Calculated properties

| Formula | Space group | System | Functional | Outward relaxation perpendicular to the vicinal surface relative to the bulk-terminated position [Å] | Average change from bulk in the lengths of bonds to neighboring atoms [%] | Mean energy of the filled d states (EF set to zero) [eV] |
|---|---|---|---|---|---|---|
| Rh | Fm-3m | kink in the step along [1-10] on the (110) surface, unreconstructed, from the vicinal (15 17 -3) surface with kinks 8.0 Å apart and terraces 10.1 Å wide, for the Rh atom with 8 neighbours within 3.20 Å | PBEsol | -0.07 | -1.3 | -2.50 |